Formula	System	Functional	Remark	Result
hydroxylated α-cristobalite SiO2(101) (single silanols, 4.9 OH/nm²)	band of the O-H stretch of OH bonded to Si (the higher in wavenumber of 2 such; one mode per cell) at the reacting site after the step Zn-O-H* + HfCl4 → Zn-O-HfCl3* + HCl (earlier: ZnMe2 binds at O-H and loses Me as CH4, then H2O replaces the grafted group's Me with OH, releasing CH4), A_cell = 1.6 nm²	GGA-PBEsol	not checked against measurements; the product may have lower forms; rough, from few k-points	infrared band strength per cell, summed over the two in-plane axes 5.2 km/mol
otherwise pristine GaP(001)-2×4 in the mixed-dimer model	reaction AsH3(g) + CH3* → AsH2* + CH4(g) (exchange with a surface group; the molecule's H atom bonds to the surface group's C atom, and the rest of the molecule stays on the surface) at a surface Ga atom, with an H-terminated P neighbour, 2.36 nm² supercell	rev-vdW-DF2//r²SCAN+rVV10	not checked against measurements; the barrier may be largely the molecule's release from another site	activation barrier relative to the adsorbed state 1.62 eV; apparent barrier referenced to separated reactants 1.17 eV; reverse barrier from the adsorbed products 1.86 eV